Formula	Symmetry	System	Method	Mean density of states in a window of roughly ±0.2 eV centred on E$_F$ [states/eV per atom]
1T-tantalum(IV) telluride	P-3m1	nanosheet, 1-layer-thick film	LDA (VWN)	0.722